Calculated properties

Calculations on SnSi2 (P2/m) with vdW-DF3-opt1 yield a theoretical energy separation between the highest filled and lowest empty states of 0.000 eV.
Calculations on VSrNaF₆ (P312) with PBE0 yield a theoretical energy separation between the highest filled and lowest empty states of 4.535 eV and a highest spin moment of any atom of 1.661 μB.
With DFT-r2SCAN, we obtain for Ga substituting for Sn (next to 3 Se and 3 Te) in PbSn2Se2Te (P3m1) (1 in 8) a theoretical energy separation between the highest filled and lowest empty states of 0.000 eV.
With DFT-HSE06, we obtain for a neutral Cd vacancy in K2CdSn (Cmcm) (32-atom cell) a theoretical energy separation between the highest filled and lowest empty states of 0.096 eV.
With HISS, we obtain for Mo substituting for Gd (site 2 of 2) in Gd2O3 (Ia-3) (1 in 16) a theoretical energy separation between the highest filled and lowest empty states of 3.146 eV, a total spin magnetic moment of the cell of 108 μB and a highest spin moment of any atom of 6.926 μB.
Calculations on a Sn dopant on a Sb site (Sn_{Sb}) (site 4 of 4) in AlGa₅As₂Sb₄ (Pmm2) (site fraction 1/8) with DFT-HSE06 yield a theoretical energy separation between the highest filled and lowest empty states of 0.000 eV.
With DFT (LDA), we obtain for neutral interstitial Cd (Cdᵢ) in Cd₆S₂Se₃Te (Pm) (24-atom supercell) a theoretical energy separation between the highest filled and lowest empty states of 0.000 eV.
Calculations on CdHg4S2Se3 (Imm2) with optB88-vdW yield a theoretical energy separation between the highest filled and lowest empty states of 0.000 eV.
Calculations on a neutral Y-on-Co antisite defect (Y_{Co}) in Co₄YNaO₈ (F4̄3m) (28-atom supercell) with HSEsol (remark: doubtful: a reported test of magnetic order or of stability may not show what is said of it) yield a theoretical energy separation between the highest filled and lowest empty states of 3.021 eV.
With DD-r²SCANH, we obtain for a Si dopant on a N site (Si_{N}) (next to 3 Ga and 3 In) in GaInScN₃ (P3̄m1) (site fraction 1/24) a theoretical energy separation between the highest filled and lowest empty states of 0.000 eV and a highest spin moment of any atom of 0.181 μB.
With DFT-PBEsol, we obtain for a Cd dopant on an In site (Cd_{In}) (site 2 of 2) in ordered In₀.₇₅Ga₀.₂₅As₀.₅Sb₀.₅ (Amm2) (site fraction 1/12) a theoretical energy separation between the highest filled and lowest empty states of 0.000 eV.
With DFT (LDA), we obtain for the neutral Cu interstitial (Cuᵢ) in ordered Rb₀.₅K₁.₅CdSn (Pm) (32-atom supercell) a theoretical energy separation between the highest filled and lowest empty states of 0.000 eV.